DFT results

Crystal & System & Functional & Remark & log₁₀ of the first-order rate constant for reaction from the adsorbed state, in s⁻¹, at 300 °C & log₁₀ of the first-order rate constant for reaction from the adsorbed state, in s⁻¹, at 400 °C \\
\hline
alpha-cristobalite SiO2 (101) surface, single silanol coverage 4.9 /nm² & reaction O-VO(OiPr)2* + H2O → O-VO(OH)(OiPr)* + iPrOH (co-reactant's ligand exchange; following O-H* + VO(OiPr)3 → O-VO(OiPr)2* + iPrOH; the grafted V is bonded to one O of the surface), surface supercell of 1.63 nm² & transition-state theory on HSE06-D3(BJ)//r²SCAN+rVV10 & r2SCAN+rVV10 missed its lab check on barriers; the products lie above the transition state; the reference surface relaxed to a lower form & 5.0 & 5.9 \\